Computed values

| Compound | Case | Functional | Shortest distance from W to a coordinated carboxyl O atom [Å] | Maximum W–O(carboxyl) bond distance [Å] | W–O distance (terminal oxo) [Å] | W–O(water) bond distance [Å] |
|---|---|---|---|---|---|---|
| [WO(C2HO4)(C2O4)2(H2O)]- in aqueous media | pentagonal bipyramidal, singlet, ligand bound by 5 carboxyl O, protonated at carboxyl O; ligand, in any protonation state: oxalate | B3LYP-D4/C-PCM with no outer waters | 2.036 | 2.118 | 1.701 | 2.157 |